Computed values

HSE06 ΔSCF on r2SCAN+rVV10 geometries gives a Sn atom (bonded to 4 F, and to 2 O of the surface) of intact adsorbed SnF4 on α-cristobalite SiO2(101) with 4.9 single silanols per nm² (coverage 0.61 per nm²) (remark: not checked against measurements) a Sn 3d5/2 binding energy shift relative to Sn bonded to 4 F in gas-phase SnF4 of -2.17 eV.
HSE06 ΔSCF on r2SCAN+rVV10 geometries predicts that a Sn atom (in C6H18N3Sn; bonded to 3 N, and to N of the surface) of the adsorbed product of the step N-H* + Sn(NMe2)4 → N-Sn(NMe2)3* + HNMe2 on β-Si3N4(0001) with 6.0 NH2 and 6.0 NH per nm² (coverage 0.67 per nm²) (remark: not checked against measurements; the product may have lower forms) has a core-level Sn 3d5/2 binding-energy shift (relative to Sn bonded to 4 N in gaseous Sn(NMe2)4) of -0.86 eV.
PBEsol ΔSCF on r2SCAN+rVV10 geometries predicts that a Sn atom (in C6H20N3Sn, which has no bond to the surface; bonded to 3 N) of reacted Sn(NMe2)4 (split into C6H20N3Sn (with H2 from the slab, with no bond to the surface) and C2H7N (with H from the slab, with no bond to the surface)) on O-terminated TiN(111) (1 ML of O on the sites of the next N layer, with H on one third of the O atoms) (at a coverage of 1.08/nm²) (remark: not checked against measurements; an idealized termination; other products may be lower; the hole is probably overscreened in this small cell; a charge-transfer final state, so the main line may lie higher) has a core-level Sn 3d5/2 binding-energy shift (relative to Sn bonded to 4 N in gaseous Sn(NMe2)4, after adding the adsorbate-free surface's work function) of -1.42 eV.
HSE06 ΔSCF on r2SCAN+rVV10 geometries gives a surface Sn atom (bonded to 6 O; 2.0 Å below the surface's top heavy atom; one of 12 alike) of hydroxylated rutile SnO2(110), with 4.7 terminal OH and 4.7 bridging OH per nm² (remark: its lab check passed, but had no case like this) a Sn 3d5/2 chemical shift referenced to the substrate's own Sn 3d5/2 line of 0.08 eV.
RPBE ΔSCF on r2SCAN+rVV10 geometries gives a Sn atom (bonded to 4 Cl, and to Si of the surface) of intact adsorbed SnCl4 on clean NiSi(010) (Pnma setting, b the shortest axis) (at a coverage of 0.89/nm²) (remark: not checked against measurements; the thin slab distorts; the surface is metastable, as it has a lower form; partly dissociated, with a bond stretched by over 18%; at best metastable, as a reacted form is lower) a tin 3d5/2 core-electron binding energy shift (ΔCEBE) from Sn bonded to 4 Cl in gaseous SnCl4, after addition of the work function of the surface without adsorbate of -3.81 eV.
RPBE ΔSCF on r2SCAN+rVV10 geometries predicts that a Sn atom (bonded to 3 Cl, and to Ru of the surface) of intact adsorbed SnCl4 on bare RuAl(110) (coverage 1.00 per nm²) (remark: not checked against measurements; partly dissociated, with a bond stretched by over 18%; at best metastable, as a reacted form is lower) has a tin 3d5/2 core-electron binding energy shift (ΔCEBE) from Sn bonded to 4 Cl in gaseous SnCl4, after addition of the work function of the surface without adsorbate of -4.33 eV.
HSE06 ΔSCF on r2SCAN+rVV10 geometries predicts that a Sn atom (in C8H25N4Sn; bonded to 4 N, and to O of the surface) of reacted Sn(NMe2)4 (turned into C8H25N4Sn (with H from the slab, on Ga and O)) on OH-terminated amorphous InGaZnO4 (6.9 OH nm⁻²) (at a coverage of 0.86/nm²) (remark: not checked against measurements; one small patch, and a learned potential made the glass; the surface is metastable, as it has a lower form; other products may be lower) has a core-level Sn 3d5/2 binding-energy shift (relative to Sn bonded to 4 N in gaseous Sn(NMe2)4) of 0.54 eV.
r2SCAN ΔSCF on r2SCAN+rVV10 geometries gives a Sn atom (in C8H25N4Sn; bonded to 4 N, and to 2 O of the surface) of reacted Sn(NMe2)4 (turned into C8H25N4Sn (with H from the slab, on Hf and O)) on hydroxylated monoclinic HfO2(-111), with 2.3 terminal OH and 2.3 bridging OH per nm² (coverage 0.76 per nm²) (remark: not checked against measurements; other products may be lower) a core-level Sn 3d5/2 binding-energy shift (relative to Sn bonded to 4 N in gaseous Sn(NMe2)4) of 0.47 eV, an initial-state part of the Sn 3d5/2 shift (relative to Sn bonded to 4 N in gaseous Sn(NMe2)4) of 1.54 eV and a final-state (screening) part of the Sn 3d5/2 shift (relative to Sn bonded to 4 N in gaseous Sn(NMe2)4) of -1.07 eV.